[r2SCAN+D3(BJ)] monoclinic Al4Se3S3 (space group No. 8), -0.5% [001] uniaxial strain: energy difference ΔE with respect to the unstrained lattice = 0.179 meV atom⁻¹, tension-positive uniaxial stress = -0.547 GPa
[r2SCAN+D3(BJ)] monoclinic P (space group No. 10), +1% [010] uniaxial strain: energy difference ΔE with respect to the unstrained lattice = 1.095 meV atom⁻¹, tension-positive uniaxial stress = 1.752 GPa